Calculated properties

Q: What does r2SCAN+rVV10 give for a single tungsten adatom on Ru(0001) whose surface layer is a quarter Ni (remark: the added element's arrangement is assumed)?
A: The distance to the nearest Ru atom (at its lowest site) is 2.33 Å, the height above the clean surface's outermost atom (at its lowest site) is 1.68 Å, the Bader charge (at its lowest site) is 0.50 e and the magnitude of its Hirshfeld spin moment (at its lowest site) is 0.00 μB.